Calculated properties

low (α) cristobalite SiO2(101) with 4.9 Si-H per nm², C atom (in C5H9O2; bonded to 3 H and C; one of 2 alike) of reacted acetylacetone (enol) (turned into C5H9O2 (with H from the slab, on Si)), coverage 0.61 per nm² by r2SCAN ΔSCF on r2SCAN+rVV10 geometries (remark: not checked against measurements; other products may be lower) => core-level C 1s binding-energy shift relative to C bonded to 3 H and C in gaseous Hacac, a mean over 2 such atoms -1.02 eV, initial-state part of the C 1s shift (relative to C bonded to 3 H and C in gaseous Hacac, a mean over 2 such atoms) -0.26 eV, final-state (screening) part of the C 1s shift (relative to C bonded to 3 H and C in gaseous Hacac, a mean over 2 such atoms) -0.76 eV